First-principles data

[r2SCAN] MgCo3Ru3P4 in P-6m2: mean net atomic charge of Mg from Bader analysis = 1.65 e, mean net atomic charge of Co from Bader analysis = 0.30 e, mean net atomic charge of Ru from Bader analysis = -0.28 e, mean net atomic charge of P from Bader analysis = -0.43 e
[r2SCAN+rVV10] Rb2HgTeSe in P21/m: mean net atomic charge of Rb from Bader analysis = 0.79 e, mean net atomic charge of Hg from Bader analysis = 0.10 e, mean net atomic charge of Te from Bader analysis = -0.71 e, mean net atomic charge of Se from Bader analysis = -0.98 e
[r2SCAN+U] monoclinic PuNa3Cl8 in P2, no. 3: mean net atomic charge of Na from Bader analysis = 0.89 e, mean net atomic charge of Pu from Bader analysis = 2.30 e, mean net atomic charge of Cl from Bader analysis = -0.62 e
[r2SCAN] tetragonal Cu3RhCa2Ge4 in P-4m2, no. 115: mean net atomic charge of Ca from Bader analysis = 1.41 e, mean net atomic charge of Rh from Bader analysis = -0.73 e, mean net atomic charge of Cu from Bader analysis = -0.27 e, mean net atomic charge of Ge from Bader analysis = -0.32 e
[r2SCAN] tetragonal AlP in P4_2/mnm, no. 136: mean net atomic charge of Al from Bader analysis = 2.19 e, mean net atomic charge of P from Bader analysis = -2.19 e
[r2SCAN] orthorhombic ZnRhSr in Pnma, no. 62: mean net atomic charge of Sr from Bader analysis = 1.29 e, mean net atomic charge of Rh from Bader analysis = -1.17 e, mean net atomic charge of Zn from Bader analysis = -0.12 e
[r2SCAN+rVV10] monoclinic C7H9N in C2/c, no. 15: mean net atomic charge of C from Bader analysis = 0.13 e, mean net atomic charge of H from Bader analysis = 0.04 e, mean net atomic charge of N from Bader analysis = -1.31 e
[r2SCAN] tetragonal BiSn4Pd3Ba2 in P-4m2, no. 115: mean net atomic charge of Ba from Bader analysis = 1.26 e, mean net atomic charge of Pd from Bader analysis = -0.84 e, mean net atomic charge of Sn from Bader analysis = 0.05 e, mean net atomic charge of Bi from Bader analysis = -0.22 e